DFT results

When CH3C on Si-terminated t-MoSi2(112) (slab cell with a surface area of 1.24 nm²) is calculated with rev-vdW-DF2 (remark: the surface itself rearranges), the work function (4.8 per nm²) is 3.86 eV, the mean Bader charge per adsorbate (4.8 per nm²) is -1.69 e, the work function (5.6 per nm²) is 3.90 eV, the mean Bader charge per adsorbate (5.6 per nm²) is -1.70 e, the work function (6.5 per nm²) is 3.93 eV and the mean Bader charge per adsorbate (6.5 per nm²) is -1.72 e. We ran PBEsol on rescaled r2SCAN geometries on a free-standing 0.76 nm thick (110) film of Cu (Fm-3m) (6 atomic layers, with 5.5 H atoms/nm² adsorbed in an ordered layer on the top face) (remark: this method missed its lab check on elements' work functions) and found that its work function (mean of the top and bottom faces) is 4.75 eV.